Formula & System & Method & Remark & Result \\
\hline
amorphous InGaZnO$_{4}$ & O atom (bonded to 3 In and 1 Ga; to 2 In and 1 Ga without the defect; 3.44 Å from the defect) at interstitial H (charge -1; as a hydroxyl; nearest metals Zn at 2.4 Å, Zn at 2.6 Å, In at 2.8 Å, In at 2.8 Å and In at 2.9 Å) & r2SCAN & not checked against measurements; a learned potential made the glass; it may ionize in a larger cell; metals trap two of the electrons, and in HSE06 such forms are almost never as stable as charge +1; without the cell's charged background, about 0.2 eV higher per unit of positive charge; with the core hole its sign may differ & ΔE$_{B}$(O 1s, initial state) with respect to the pristine-film O average 0.15 eV; O 1s binding energy shift in the initial-state approximation, relative to the same atom without the defect -0.05 eV \\
a-SiO$_{2}$ with a surface OH coverage of 4.1 per nm² & reaction [C5H13O2Si]* + Mo(PhEt)2 → [C5H13O2Si]Mo(PhEt)* + PhEt (Mo(PhEt)2 = bis(ethylbenzene)molybdenum) at a full inhibitor layer of trimethoxy(propyl)silane (bound by Si(nPr)(OMe)3 + H* → SiC5H13O2* + CH4O; 2.8 per nm²), less one molecule per cell,, cell footprint 1.45 nm², gas pressure set to 10 Pa & transition-state theory on r2SCAN+rVV10 & not checked against measurements; from a constrained structure, not a true saddle; one patch of a glass that a learned potential made; the constraint may raise the top; the slab has a lower form; with estimated vibrations & log10 of the site-normalised net rate (s⁻¹) at 150 °C, parallel reactions not considered -25.6; log10 of the site-normalised net rate (s⁻¹) at 250 °C, parallel reactions not considered -21.1; log10 of the site-normalised net rate (s⁻¹) at 350 °C, parallel reactions not considered -18.0 \\